Calculated properties

We ran r²SCAN+rVV10 on one Xe atom in a-Si:H (10% H, H12Si108 cell) (at one cell's lowest site, centred 2.55 Å from the nearest atom of the undisturbed glass, closest contact Xe to H 2.72 Å, at rest) (remark: a learned potential made the glass) and found that its Bader charge of Xe is 0.01 e, its largest displacement of an atom of the glass is 0.19 Å and its strain energy of the glass is 0.07 eV.